| compound | space group | case | method | remark | specific surface energy [J m-2] |
|---|---|---|---|---|---|
| Cu2Al intermetallic | P-3m1 | (10-10) surface, 10.7 Å film | DFT-PBEsol | - | 1.80 |
| Mg3Ag3Zn2 intermetallic | Immm | (100) surface, 6.7 Å film | DFT-HSE06 | doubtful: it includes the strain energy of another functional's geometry | 0.97 |
| Fe2PtPdNi2 intermetallic | P4/mmm | (110) surface, 5.6 Å film | r2SCAN+rVV10 | - | 2.38 |
| barium calcium telluride Ba4CaTe5 | R-3m | (11-20) surface, 7.2 Å film | DFT-HSE06 | - | 0.57 |
| Nb2RhCo2 intermetallic | P4/mbm | (100) surface, 13.5 Å film | SevenNet-0 (machine-learned potential) | - | 2.02 |
| scandium manganese germanide Sc2MnGe2 | P4/mbm | (100) surface, 13.0 Å film | r2SCAN+rVV10 | not the ground state; doubtful: it includes the strain energy of another functional's geometry | 1.83 |
| CaLaRh4In2 intermetallic | P-6m2 | (11-20) surface, 9.1 Å film | optB88-vdW | doubtful: it includes the strain energy of another functional's geometry | 1.23 |
| Cs2CaClI3 | Immm | (010) surface, 12.1 Å film | HSEsol | doubtful: it includes the strain energy of another functional's geometry | 0.12 |